Calculated properties

1. CaLa4Y3Se8 (R-3m): r2SCAN+rVV10 reflectance (450 nm) 10 %, reflectance (550 nm) 30 %, reflectance (633 nm) 39 %, reflectance (650 nm) 44 %
2. monoclinic Ba2Sn2As2P (C2/m, No. 12): r2SCAN+rVV10 reflectance (450 nm) 43 %, reflectance (550 nm) 41 %, reflectance (633 nm) 39 %, reflectance (650 nm) 39 %
3. orthorhombic Zr6RuZn5 (Cmmm, No. 65): DFT-r2SCAN reflectance (450 nm) 52 %, reflectance (550 nm) 57 %, reflectance (633 nm) 56 %, reflectance (650 nm) 56 %
4. monoclinic La6SiAs2S3 (C2/m, No. 12): r2SCAN+rVV10 reflectance (450 nm) 29 %, reflectance (550 nm) 26 %, reflectance (633 nm) 23 %, reflectance (650 nm) 23 %
5. Sc4AuCSb (Cmcm): DFT-r2SCAN reflectance (450 nm) 43 %, reflectance (550 nm) 44 %, reflectance (633 nm) 40 %, reflectance (650 nm) 40 %
6. rhombohedral La8SnSb3Te4 (R-3m, No. 166): r2SCAN+rVV10 reflectance (450 nm) 32 %, reflectance (550 nm) 34 %, reflectance (633 nm) 30 %, reflectance (650 nm) 30 %
7. orthorhombic ScMgAg4 (Cmmm, No. 65): DFT-r2SCAN reflectance (450 nm) 45 %, reflectance (550 nm) 49 %, reflectance (633 nm) 51 %, reflectance (650 nm) 52 %
8. hexagonal Mg2WB6 (P6/mmm, No. 191): DFT-r2SCAN reflectance (450 nm) 39 %, reflectance (550 nm) 35 %, reflectance (633 nm) 29 %, reflectance (650 nm) 38 %
9. tetragonal ZrCrSi (P4/nmm, No. 129): DFT-r2SCAN reflectance (450 nm) 43 %, reflectance (550 nm) 52 %, reflectance (633 nm) 52 %, reflectance (650 nm) 52 %
10. NiAuS2 (P63/mmc): DFT-r2SCAN reflectance (450 nm) 38 %, reflectance (550 nm) 43 %, reflectance (633 nm) 34 %, reflectance (650 nm) 34 %
11. body-centered cubic niobium metal: DFT-r2SCAN reflectance (450 nm) 59 %, reflectance (550 nm) 54 %, reflectance (633 nm) 54 %, reflectance (650 nm) 55 %
12. tetragonal ScZrCu (I4mm, No. 107): DFT-r2SCAN reflectance (450 nm) 58 %, reflectance (550 nm) 60 %, reflectance (633 nm) 57 %, reflectance (650 nm) 56 %
13. Ir2Zn11 (I-43m): DFT-r2SCAN reflectance (450 nm) 55 %, reflectance (550 nm) 52 %, reflectance (633 nm) 56 %, reflectance (650 nm) 56 %
14. orthorhombic BaAg (Pnma, No. 62): DFT-r2SCAN reflectance (450 nm) 48 %, reflectance (550 nm) 52 %, reflectance (633 nm) 58 %, reflectance (650 nm) 58 %
15. BaInAl (Pnma): DFT-r2SCAN reflectance (450 nm) 62 %, reflectance (550 nm) 57 %, reflectance (633 nm) 58 %, reflectance (650 nm) 58 %
16. tetragonal Pd6CuSb (P4/mmm, No. 123): DFT-r2SCAN reflectance (450 nm) 59 %, reflectance (550 nm) 62 %, reflectance (633 nm) 64 %, reflectance (650 nm) 64 %